DFT results

At the DFT-PBEsol level, a (11-20)-oriented surface of rhombohedral AlIn₄P₅ (R3m, rhombohedral) (6.1 Å thick film) shows a surface energy of 0.8 J/m².

At the r2SCAN+D3(BJ) level, an atomically thin sheet of rhombohedral As₂PbSi (R3m, rhombohedral) (2 ML) shows a computed band gap of 0.0 eV.

According to DFT-PBE, a (11-20)-oriented surface of rhombohedral Cd₂SSe (R3m, rhombohedral) (6.4 Å thick film) has a computed smallest direct gap of 1.591 eV.

According to DFT-PBE, neutral interstitial lanthanum (Laᵢ) in orthorhombic AsLaTe (Pnma, orthorhombic) (24-atom host supercell) has a computed gap between filled and empty levels of 0.000 eV.

According to DFT (LDA), a (0 0 1)-oriented surface of orthorhombic Cu₂Ti (Cmcm, orthorhombic) (6.5 Å thick film) has a work function of 4.7 eV.

According to SevenNet-0 (machine-learned potential), tetragonal FeNiS₂Tl (I-4m2, tetragonal) (remark: not the ground state) has an elastic constant C44 of 4.89 GPa.

According to MACE-MPA-0 (machine-learned potential), monoclinic Co₂Fe₃Ni₇ (P2/m, monoclinic) has a shear modulus (Hill average) of 99.59 GPa, a Young's modulus (Hill average) of 256.5 GPa, a highest zone-centre vibration of the computed cell of 261.7 cm⁻¹, a Poisson's ratio (Hill average) of 0.288, a longitudinal speed of sound in a polycrystal of 6.233 km/s and a transverse speed of sound in a polycrystal of 3.403 km/s.

According to PET-MAD-S 1.6+D3(BJ) (machine-learned potential), an atomically thin sheet of trigonal In₂SeTe (P3m1, trigonal) (3 ML) has a cleavage energy of 0.3 J/m².

According to SevenNet-l3i5 (machine-learned potential), trigonal CdMn₃Te₆Zn₂ (P312, trigonal) (remark: not the ground state) has a volume of 25 Å³ per atom.

At the DFT-PBEsol level, barium at the strontium position (BaSr) in α-ThSi2-type Si₂Sr (1-in-10 replacement) shows a substitution energy of 0.1 eV.

According to MACE-MPA-0 (machine-learned potential), neutral interstitial potassium (Kᵢ) in antifluorite K₂S (24-atom cell, K-rich growth conditions) has a formation energy of 0.6 eV.

According to DFT (r2SCAN), an atomically thin sheet of NbSbSe₄ (at an in-plane biaxial strain of +3%) has a work function of 5.5 eV.

According to DFT (LDA), a (0 0 1)-oriented surface of MoSi2-type AlAu₂ (I4/mmm, tetragonal) (17.4 Å thick film) has a work function of 5.2 eV.

According to Stillinger-Weber (force field), monoclinic Cd₅S₄Se₂Te₂Zn₃ (Cm, monoclinic) has a bulk modulus of 64 GPa.

At the BLYP+D3(BJ) level, a (1 1 0)-oriented surface of rock-salt BaS (6.8 Å thick film) shows an ionization energy of 2.7 eV. Measurements on BaS (cubic, Fm-3m) find an ionisation energy of 4.9 eV (298 K, photoelectric threshold).

According to revPBE+D3(BJ), an atomically thin sheet of rhombohedral Al₂S₄Zn (R3m, rhombohedral) (2 ML) (remark: doubtful) has a work function of 2.8 eV.

According to DFT (r2SCAN), tungsten at the hafnium position (WHf) (site 1 of 2) in orthorhombic Hf₃N₄Ti (Pmmm, orthorhombic) (1-in-12 replacement) has a lattice constant a of 3.151 Å, a lattice constant b of 4.443 Å, a lattice constant c of 6.283 Å, a mean distance from the doped site to its 6 nearest neighbours of 2.250 Å and a change in volume per atom of -0.821 %.

According to PET-MAD-S 1.6+D3(BJ) (machine-learned potential), a (11-20)-oriented surface of rhombohedral InNPSc (R3m, rhombohedral) (7.5 Å thick film) has a surface energy of 0.9 J/m².

According to WC, L12 CuNi₃ (remark: doubtful: it includes the strain energy of another functional's geometry) has a formation energy of 0.0 eV per atom.

At the r2SCAN+D3(BJ) level, a sheet of Sn2SSe2Te (Pm) (1 layer) shows a computed band gap of 0.3 eV.

At the DFT-PBE level, hafnium at the lutetium position (HfLu) in rhombohedral F₂LuSe₂Y (R-3m, rhombohedral) (1-in-4 replacement) shows a lattice constant a of 3.998 Å, a lattice constant c of 26.75 Å, a mean distance from the doped site to its 6 nearest neighbours of 2.720 Å and a change in volume per atom of -1.896 %.

At the rSCAN level, orthorhombic Al₈Cu₂PtRu (C222, orthorhombic) shows a density of states within about 0.4 eV of the Fermi level of 0.396 states/eV per atom.

At the PBEsol+D3 level, a (1 0 0)-oriented surface of tetragonal BiCuOSe (P4/nmm, tetragonal) (4.0 Å thick film) shows a computed band gap of 0.4 eV. When bulk BiCuOSe (ZrSiCuAs type, P4/nmm) is measured, the band gap is 0.8 eV (indirect).

At the revPBE level, a (0 0 1)-oriented surface of orthorhombic ReW₂ (Fmmm, orthorhombic) (13.2 Å thick film) shows a density of states at the Fermi level of 0.880 states/eV per atom.